Crystal; Case; Functional; Remark; Result
2H-MoSe2 (P63/mmc) with Sn on 4.17% of the Mo sites (6.7×10²⁰ cm⁻³); bulk layered crystal, periodic array of neutral dopants, at the undoped r2SCAN+rVV10 lattice, no spin-orbit coupling; LAK on r²SCAN+rVV10 geometries; "not checked against measurements; the valence band edge is ill-defined"; "calculated mean height above the valence band edge of the minority-spin impurity band in the forbidden gap 0.28 eV; calculated bottom of the in-gap minority-spin impurity band, measured from the valence band maximum 0.01 eV; calculated minority-spin in-gap impurity band maximum above the valence band edge 0.45 eV; electron filling of the in-gap impurity band (minority spin) 33 %; Sn-projected weight of the in-gap impurity band (minority spin) 2 %; weight of the minority-spin in-gap impurity band on the neighbors of Sn 6 %"
bare monoclinic HfO2(001); "N atom (in C2H6N; bonded to 2 C, and to Hf of the surface) of reacted SiH(NMe2)3 (split into C4H13N2Si (on Hf and O) and C2H6N (on Hf)), coverage 0.95 per nm²"; PBEsol ΔSCF on r²SCAN+rVV10 geometries; "not checked against measurements; the surface is metastable, as it has a lower form; other products may be lower"; N 1s BE shift relative to N coordinated to 2 C and one Si in tris(dimethylamino)silane (TDMAS) vapor -0.75 eV